Simulation summary

Compound	Space group	System	Method	Remark	Result
amorphous multicomponent oxide with In, Ga and Zn cations in a mole ratio of 2:1:3	-	Ga atom (with a share of the trapped electrons; neighbours O at 1.84, 1.92 and 1.95 Å; nearest metal In at 2.67 Å; 3.8 Å from the defect) at interstitial H (charge -1; as a hydroxyl; nearest metals In at 2.5 Å, In at 2.5 Å, Zn at 2.9 Å, In at 2.9 Å and Zn at 3.0 Å)	HSE06 ΔSCF on r2SCAN geometries	not checked against measurements; a learned potential made the glass; metals trap two of the electrons, and in HSE06 such forms are almost never as stable as charge +1; includes a lasting rearrangement of the glass; without the cell's charged background, about 0.2 eV higher per unit of positive charge	Ga 2p core-level binding energy shift relative to the Ga average in the defect-free film -0.42 eV
amorphous multicomponent oxide with In, Ga and Zn cations in a mole ratio of 2:3:1	-	Ga atom (neighbours O at 1.89, 1.92, 1.96 and 2.01 Å; H at 1.67 Å; nearest metal In at 3.13 Å; 1.67 Å from the defect) at interstitial H (charge -1; as H on metal; nearest metals Ga at 1.7 Å, In at 1.9 Å, Ga at 2.8 Å, Ga at 3.0 Å and Ga at 3.0 Å)	HSE06 ΔSCF on r2SCAN geometries	not checked against measurements; a learned potential made the glass; usually not the lowest form at this charge; without the cell's charged background, about 0.2 eV higher per unit of positive charge	Ga 2p core-level binding energy shift relative to the Ga average in the defect-free film 0.06 eV
a-Ga2O3	-	Ga atom (with a share of the trapped electrons; neighbours O at 1.87, 1.87 and 1.92 Å; nearest metal Ga at 2.33 Å; 2.49 Å from the defect) at interstitial H (charge -1; as a hydroxyl; nearest metals Ga at 2.5 Å, Ga at 2.5 Å, Ga at 2.8 Å, Ga at 2.9 Å and Ga at 3.1 Å)	r2SCAN ΔSCF	not checked against measurements; a learned potential made the glass; metals trap two of the electrons; without the cell's charged background, about 0.2 eV higher per unit of positive charge	Ga 2p core-level binding energy shift relative to the Ga average in the defect-free film -0.62 eV
amorphous multicomponent oxide with In, Ga and Zn cations in a mole ratio of 1:4:1	-	Ga atom (neighbours O at 1.81, 1.87, 1.93, 2.03 and 2.05 Å; nearest metal Ga at 2.88 Å; 2.51 Å from the defect) at interstitial H (charge +1; as a hydroxyl; nearest metals Ga at 2.5 Å, Ga at 2.5 Å, Ga at 2.8 Å, Ga at 2.8 Å and In at 3.0 Å)	LAK ΔSCF on r2SCAN geometries	not checked against measurements; a learned potential made the glass; without the cell's charged background, about 0.2 eV higher per unit of positive charge	Ga 2p core-level binding energy shift relative to the Ga average in the defect-free film -0.19 eV
SiO2 on (1-100) GaN	-	Ga atom (bonded to 1 O at 1.81 Å and 3 N at 1.85 to 2.00 Å; 1.8 Å from the defect's centre; 0.8 Å into the GaN from the interface) at an N dangling bond (backed by three Ga) (charge -1; 0.8 Å into the GaN from the interface) in a stack	PBEsol ΔSCF on HSE06 geometries	atoms' shifts narrowly missed their lab check; one small model of the interface	Ga 2p core-level shift relative to the same atom in the defect-free structure -1.07 eV; ΔEB^initial(Ga 2p) vs. the same atom without the defect -1.03 eV; ΔEB^final(Ga 2p), screening term only, vs. the same atom without the defect -0.04 eV
a-Ga-Zn-O (cation ratio Ga:Zn = 2:1)	-	Ga atom (with a share of the trapped electrons; neighbours O at 1.91, 1.93 and 1.94 Å; nearest metal Zn at 2.37 Å; 4.08 Å from the defect) at an O vacancy holding one H (charge -1; as H on metal; the missing O was bonded to 2 Ga and 2 Zn; nearest metals Ga at 1.6 Å, Ga at 2.1 Å, Zn at 2.4 Å, Zn at 3.3 Å and Zn at 3.4 Å)	HSE06 ΔSCF on r2SCAN geometries	not checked against measurements; a learned potential made the glass; metals trap two of the electrons; includes a lasting rearrangement of the glass; without the cell's charged background, about 0.2 eV higher per unit of positive charge	Ga 2p core-level binding energy shift relative to the Ga average in the defect-free film -1.10 eV
amorphous Ga-Zn oxide (Ga:Zn = 1:1)	-	Ga atom (with a share of the trapped electrons; neighbours O at 1.85, 1.86 and 1.94 Å; nearest metal Ga at 2.31 Å; 1.98 Å from the defect) at an O vacancy holding one H (charge -1; as H on metal; the missing O was bonded to 2 Ga and 1 Zn; nearest metals Ga at 1.4 Å, Ga at 2.0 Å, Zn at 2.0 Å, Ga at 3.3 Å and Ga at 3.5 Å)	HSE06 ΔSCF on r2SCAN geometries	not checked against measurements; a learned potential made the glass; metals trap two of the electrons; includes a lasting rearrangement of the glass; without the cell's charged background, about 0.2 eV higher per unit of positive charge	Ga 2p core-level binding energy shift relative to the Ga average in the defect-free film -0.66 eV
amorphous Ga-Zn oxide (Ga:Zn = 5:1)	-	Ga atom (neighbours O at 1.84, 1.89, 1.89, 1.93 and 2.23 Å; nearest metal Ga at 2.86 Å; 3.77 Å from the defect) at an O vacancy (charge +2; the missing O was bonded to 3 Ga; nearest metals Ga at 2.1 Å, Ga at 2.6 Å, Ga at 2.7 Å, Ga at 2.9 Å and Ga at 3.8 Å)	r2SCAN ΔSCF	not checked against measurements; a learned potential made the glass; includes a lasting rearrangement of the glass; without the cell's charged background, about 0.2 eV higher per unit of positive charge	Ga 2p core-level binding energy shift relative to the Ga average in the defect-free film 0.06 eV
zinc-blende GaAs	F-43m	As on Ga's site next to C on As's site, charge +1, atom: Ga with 1 C at 2.12 Å and 3 As at 2.50 to 2.52 Å, 2.1 Å from the defect	PBEsol ΔSCF on r2SCAN geometries	such values missed their lab check, which had only other elements; one k-point can split like atoms by about 0.3 eV	Ga 2p core-level shift relative to the perfect crystal 0.24 eV
amorphous multicomponent oxide with In, Ga and Zn cations in a mole ratio of 3:2:1	-	Ga atom (with a share of the trapped electrons; neighbours O at 1.89, 1.91 and 1.91 Å; nearest metal In at 2.68 Å; 1.81 Å from the defect) at an O vacancy holding one H (charge -1; as H on metal; the missing O was bonded to 1 In, 2 Ga and 1 Zn; nearest metals Ga at 1.8 Å, In at 1.9 Å, Ga at 2.3 Å, Zn at 2.3 Å and Ga at 3.5 Å)	HSE06 ΔSCF on r2SCAN geometries	not checked against measurements; a learned potential made the glass; metals trap two of the electrons, and in HSE06 such forms are almost never as stable as charge +1; without the cell's charged background, about 0.2 eV higher per unit of positive charge	Ga 2p core-level binding energy shift relative to the Ga average in the defect-free film -0.30 eV
amorphous multicomponent oxide with In, Ga and Zn cations in a mole ratio of 1:2:1	-	Ga atom (with a share of the trapped electrons; neighbours O at 1.85, 1.92 and 1.97 Å; nearest metal Zn at 2.44 Å; 1.44 Å from the defect) at an O vacancy with one H 2.4 Å away (charge -1; as H on metal; the missing O was bonded to 3 Ga; the metals nearest to the vacant site are Ga at 1.4 Å, Zn at 2.0 Å, Ga at 2.3 Å, Zn at 3.0 Å and Ga at 3.2 Å)	HSE06 ΔSCF on r2SCAN geometries	not checked against measurements; a learned potential made the glass; metals trap two of the electrons, and in HSE06 such forms are almost never as stable as charge +1; without the cell's charged background, about 0.2 eV higher per unit of positive charge	Ga 2p core-level binding energy shift relative to the Ga average in the defect-free film -0.63 eV
a-In-Ga-O (cation ratio In:Ga = 1:1)	-	Ga atom (neighbours O at 1.84, 1.85, 1.90 and 2.11 Å; H at 1.76 Å; nearest metal Ga at 2.88 Å; 1.76 Å from the defect) at interstitial H (charge -1; as H on metal; nearest metals Ga at 1.8 Å, In at 1.9 Å, In at 3.0 Å, In at 3.6 Å and In at 3.7 Å)	r2SCAN ΔSCF	not checked against measurements; a learned potential made the glass; usually not the lowest form at this charge; includes a lasting rearrangement of the glass; without the cell's charged background, about 0.2 eV higher per unit of positive charge	Ga 2p core-level binding energy shift relative to the Ga average in the defect-free film 0.12 eV
all-amorphous Al2O3-on-InGaZnO4 stack	-	Ga atom (bonded to 5 O at 1.91 to 2.01 Å; 3.7 Å from the defect's centre; 0.6 Å into the amorphous InGaZnO4 from the interface) at a Ga vacancy with added 2 H (charge -1; 2.3 Å into the amorphous InGaZnO4 from the interface) in a stack	r2SCAN ΔSCF on HSE06 geometries	atoms' shifts narrowly missed their lab check; one small model of the interface; includes a wider rearrangement of the stack; an unsure alignment; the passivant doesn't stay bonded at the defect	Ga 2p chemical shift from the average binding energy in the bulk-like region of the amorphous InGaZnO4 in the absence of the defect -0.38 eV
all-amorphous SiO2-on-InGaZnO4 stack	-	Ga atom (bonded to 4 O at 1.84 to 1.97 Å; 2.0 Å from the defect's centre; 2.4 Å into the amorphous InGaZnO4 from the interface) at an O vacancy (charge +2; 2.2 Å into the amorphous InGaZnO4 from the interface) in a stack	r2SCAN ΔSCF on HSE06 geometries	atoms' shifts narrowly missed their lab check; one small model of the interface; includes a wider rearrangement of the stack; an unsure alignment; the defect has rebonded away from its first site	Ga 2p core-level shift relative to the same atom in the defect-free structure 0.29 eV
coherent epitaxial film of Al0.25Ga0.75N on the (0001) surface of GaN	-	Ga atom (bonded to 4 N at 1.93 to 1.96 Å; 2.4 Å from the defect's centre; 3.5 Å into the GaN from the interface at the Ga face (0001) of GaN) at interstitial H (charge +1; 5.0 Å into the GaN from the interface at the Ga face (0001) of GaN) in a stack	r2SCAN ΔSCF on HSE06 geometries	atoms' shifts narrowly missed their lab check; one small model of the interface; the alloy is an ordered stand-in	Ga 2p core-level shift relative to the same atom in the defect-free structure 0.40 eV
amorphous multicomponent oxide with In, Ga and Zn cations in a mole ratio of 2:1:2	-	Ga atom (with a share of the trapped electrons; neighbours O at 1.86, 1.86 and 1.88 Å; nearest metal Ga at 2.39 Å; 2.31 Å from the defect) at interstitial H (charge -1; as a hydroxyl; nearest metals Ga at 2.3 Å, Ga at 2.5 Å, Ga at 2.6 Å, Zn at 2.6 Å and In at 2.6 Å)	r2SCAN ΔSCF	not checked against measurements; a learned potential made the glass; metals trap two of the electrons, and in HSE06 such forms are almost never as stable as charge +1; includes a lasting rearrangement of the glass; without the cell's charged background, about 0.2 eV higher per unit of positive charge	Ga 2p core-level binding energy shift relative to the Ga average in the defect-free film -0.35 eV